Computed values

Compound & Symmetry & Theory & Frequency of the lowest Γ-point optical mode (negative values denote imaginary frequencies) [cm^-1] \\
\hline
PtSn₃S₇Se & R3m, rhombohedral & PBEsol & 62.53 \\